DFT results

compound & symmetry & case & theory & ionization energy [eV] \\
\hline
karrooite (magnesium dititanate) & Cmcm & (001) surface, 10.1 Å slab & rev-vdW-DF2 & 6.41 \\